Simulation summary

1. orthorhombic nickel germanide in No. 62: revPBE (remark: doubtful: it includes the strain energy of another functional's geometry) formation energy per atom -0.29 eV/atom
2. Bi2BrCl4I, 2D form, ε_biax = +0.5% in plane: DFT-PBEsol orientationally averaged effective hole mass (harmonic average) 2.822 mₑ, E(ε) − E(0) 0.038 meV/atom, mean in-plane 2D stress (positive = tensile) 0.082 N/m
3. zirconium platinum silicide (ZrPtSi4) in No. 38: DFT-PBE (remark: doubtful: it includes the strain energy of another functional's geometry) formation energy per atom -0.28 eV/atom
4. Nb6Mn8Ni8Si7 in Fm-3m: DFT-PBE maximum local spin moment 1.420 Bohr magnetons
5. Fe2NiCu2 in Immm: SevenNet-0 (machine-learned potential) volume 11.4 Å^3/atom
6. Si2GeO6 in C222, at 5 GPa: GLLB-SC CBM effective mass 0.60 mₑ
7. SSeTe2Zn4 in No. 6: PBE+D3 CBM effective mass 0.09 mₑ
8. BaPbSn2O6 in P4/mmm, +1.6% uniaxial strain along [110]: DFT (r2SCAN) volume 14.0 Å^3/atom
9. lanthanum manganese silicide (LaMnSi) in No. 129, alternating spin-up and spin-down (100) planes: DFT (r2SCAN) magnetic moment 0.00 μB/atom [measured: LaMnSi (PbFCl type, P4/nmm): saturation moment per atom = 0.08 μB]
10. scandium indium nitride (ScInN2) in No. 123: DFT (LDA) formation energy per atom -1.31 eV/atom
11. sodium gallium telluride (NaGaTe2) in No. 140: PET-OMAD-S+D3(BJ) (machine-learned potential) Hill-averaged shear modulus GH 14.87 GPa, E_VRH 38.55 GPa, elastic constant C11 42.69 GPa, elastic constant C12 30.19 GPa, elastic constant C13 15.75 GPa, elastic constant C33 76.89 GPa
12. intermetallic TiAuAg2 in No. 123: DFT-PBEsol average DOS within approximately ±0.2 eV of the Fermi level 0.759 states/eV per atom, mean Fermi velocity ⟨vF⟩ 2.926 10⁵ m/s, spin polarization ratio near the Fermi energy 26.70 %, maximum local spin moment 0.589 Bohr magnetons
13. tantalum lead sulfide (TaPbS2) in No. 194, -1.6% equibiaxial strain in (0001): DFT-PBE unit-cell edge length a 3.318 Å, c lattice constant 18.09 Å, crystallographic density Dx 8.708 g/cc, mean NN distance 2.595 Å, smallest first-neighbour distance of sulfur 2.475 Å, distance from sulfur to the furthest atom in its first coordination sphere 2.475 Å [measured: unstrained TaPbS2 (hexagonal, P63/mmc): a = 3.3 Å]
14. 14H-silicon carbide, -1.2% equibiaxial strain in (0001): GLLB-SC CBM effective mass 0.51 mₑ [measured: unstrained SiC (α, wurtzite, P63mc): electron mass = 0.6 m_e]
15. lead zirconium niobium oxide (Pb3ZrNb2O9) in No. 65: hybrid DFT (HSE06) calculated band gap 0.00 eV
16. PbSi9 in C2: DFT (r2SCAN) density of states at the Fermi energy 0.304 states/eV per atom